1. Ta₅CN₄ (space group P-6m2): HSE06 bulk modulus 357 GPa
2. TiRu₂Si (space group Fm-3m): r2SCAN bulk modulus 266 GPa
3. Co2Ni3 (space group C2/m): MEAM (force field) bulk modulus 198 GPa
4. CaCuAl (space group Pnma): PET-OMat-S (machine-learned potential) bulk modulus 57 GPa
5. Sc₂PdGa₃ (space group P6₃/mmc): PBEsol bulk modulus 112 GPa
6. Ca2Li8As3P (space group Pm): PET-OMat-S (machine-learned potential) bulk modulus 40 GPa
7. MgAl₂Se₃S (space group Cm): r2SCAN bulk modulus 43 GPa
8. CaAuZn₃ (space group I4mm): PET-OMat-S (machine-learned potential) bulk modulus 59 GPa
9. GaAl₃As₃Bi (space group R3m): PBEsol bulk modulus 62 GPa
10. Fe₄Pt₃CuNi (space group Cm): PET-OMat-S (machine-learned potential) bulk modulus 154 GPa
11. Ir₅RhAl₆ (space group Cmmm): SevenNet-0 (machine-learned potential) bulk modulus 229 GPa
12. Ta8Pd (space group I4/mmm): MACE-MPA-0 (machine-learned potential) bulk modulus 215 GPa
13. ZrIrP (space group Pnma): PET-OMat-S (machine-learned potential) bulk modulus 212 GPa
14. BaIrNiZn (space group R3m): MACE-MPA-0 (machine-learned potential) bulk modulus 70 GPa
15. ScAgGa (space group Immm): SevenNet-0 (machine-learned potential) bulk modulus 80 GPa
16. HfTa (space group Pm-3m): PBEsol bulk modulus 148 GPa